DFT results

B2 nitinol by LDA => magnetic moment 0.00 μ_B/atom